PW91 predicts that a free-standing 2D crystal of Sc3Sb2AsSe3Te6 (remark: doubtful: it includes the strain energy of another functional's geometry) has a ΔE_mix vs. isostructural 2D ScSbSeTe2 and 2D ScAsSeTe2 of -0.470 meV/atom.
WC predicts that a sheet of Sc3SbAs2Se3Te6 (remark: doubtful: the cell and its end members may not have kept one structure) has a ΔE_mix vs. isostructural 2D ScSbSeTe2 and 2D ScAsSeTe2 of -0.350 meV/atom.